{"compound": "ZnNi6MgN2", "space_group": "No. 225", "method": "r²SCAN", "volume-specific absorption cross-section σ_abs/V of a small sphere in H₂O (400–700 nm) [μm²/μm³]": 17, "volume-specific absorption cross-section σ_abs/V of a small sphere in H₂O (700–1350 nm) [μm²/μm³]": 9.8}